{"formula": "post-reaction adduct of the vapor-phase silylation Ti(CH3CH(CH3)O)4 + SiH4 → Ti(CH3CH(CH3)O)3(SiH3) + CH3CH(CH3)OH", "case": "in the singlet electronic state", "xc": "ωB97X-D3(BJ)", "Ti-O distance (bond that the reaction breaks) [Å]": 2.24, "Ti-O Mayer bond order (bond that the reaction breaks)": 0.34, "H-Si distance (bond that the reaction breaks) [Å]": 3.88, "H-Si Mayer bond order (bond that the reaction breaks)": 0.00, "Ti-Si distance (bond that the reaction forms) [Å]": 2.57, "Ti-Si Mayer bond order (bond that the reaction forms)": 0.88}
{"formula": "second transition state for aqueous H2O2 (O-O bond retained) cleaving the Ti-O bond of the TiO2 model cluster Ti(OH)F2-OTi(OH)3", "case": "3 further explicit waters, etchant at 1 mol/L, a path on which the metal first binds the new group; at this point: H transfer", "xc": "B3LYP-D4/C-PCM", "Ti-O distance (bond to the leaving group) [Å]": 1.781, "magnitude of the imaginary frequency [cm-1]": 617}